According to TASK, a C vacancy near the interface of SiO2 on 4H-SiC(11-20) (3.8 Å into the 4H-SiC from interface 2, at a site bonded to 4 Si) (remark: one site in one model; includes a wider rearrangement of the stack; the same calculation in HSE06 missed its lab check) has a transition level above valence band of 4H-SiC (+2/0) of 0.81 eV.